Simulation summary

1. HgCdMg₂Te₄ (Pm, no. 6): rVV10 computed E_g (direct) 0.644 eV
2. Ga₂Cu₂STe₃ (C2, no. 5), +2% biaxial strain in (001), no Poisson relaxation: N12 computed E_g (direct) 0.424 eV